DFT results

TASK gives a Ga dangling bond (backed by three N) with added H near the interface of SiO2 on GaN(1-100) (0.6 Å into the GaN from interface 1) (remark: one site in one model; a metastable level in HSE06; a lower structure may be missing; the passivant doesn't stay bonded at the defect; the defect moves or rebonds away from this site; the same calculation in HSE06 missed its lab check) a transition level above valence band of GaN (+2/+1) of 1.86 eV and a transition level above valence band of GaN (+1/0) of 0.68 eV.

TASK gives interstitial H near the interface of Al2O3 on GaN(0001) (5.1 Å into the amorphous Al2O3 from interface 1, the Ga face, (0001), of GaN against Al2O3, bonded to 1 O at charge +1, bonded to 1 Al at charge -1) (remark: one site in one model; includes a wider rearrangement of the stack; the same calculation in HSE06 missed its lab check) a transition level above valence band of GaN (+1/-1) of 2.62 eV.